- ZnGeP2 (space group P-4m2): r²SCAN bulk over shear modulus 1.54, longitudinal sound speed 6.15 km/s, transverse sound speed 3.63 km/s, mean sound speed 4.02 km/s, Debye temperature 442 K, minimum lattice thermal conductivity 1.0 W/(m K) [experiment: ZnGeP2 (I-42d): Debye temperature 428 K (low-temperature limit, T to 0 K)]
- CaTiW(PO4)3 (space group Cc): r²SCAN+U bulk over shear modulus 3.13, longitudinal sound speed 7.10 km/s, transverse sound speed 3.36 km/s, mean sound speed 3.78 km/s, Debye temperature 475 K, minimum lattice thermal conductivity 1.4 W/(m K)
- Y₅Bi₄Sb (space group No. 71): r²SCAN+rVV10 (remark: metallic, and in good metals electrons carry most of the heat) bulk over shear modulus 1.62, longitudinal sound speed 3.85 km/s, transverse sound speed 2.24 km/s, mean sound speed 2.48 km/s, Debye temperature 236 K, minimum lattice thermal conductivity 0.47 W/(m K)
- PrAgAs₂ (space group No. 62): r²SCAN (remark: metallic, and in good metals electrons carry most of the heat) bulk over shear modulus 1.76, longitudinal sound speed 4.34 km/s, transverse sound speed 2.47 km/s, mean sound speed 2.75 km/s, Debye temperature 290 K, minimum lattice thermal conductivity 0.65 W/(m K)